[DFT (r2SCAN)] Pca2₁ ZrO2 with 12.5% Sc on cation sites, compensated by vacancies on 3.12% of O sites, polar-phase (111) in-plane lattice, ε∥ = 0%, this phase in its lowest-energy epitaxial orientation, single quasirandom Zr28Sc4O62 supercell (remark: not checked against measurements; the polar phase is strongly distorted; the best-oriented polar phase is strongly distorted): energy difference from the polar Pca2_1 film, E − E_film(Pca2_1) = 0.0 meV per formula unit
[DFT-LDA] monoclinic (P21/c) Hf0.5Zr0.5O2 with Gd on 12.5% of the cation sites and compensating vacancies on 3.12% of the O sites, clamped to the polar phase's (001) plane at +2% biaxial strain, in its own lowest orientation, one quasi-random Hf14Zr14Gd4O62 cell (remark: not checked against measurements): energy difference from the polar Pca2_1 film, E − E_film(Pca2_1) = -43.6 meV per formula unit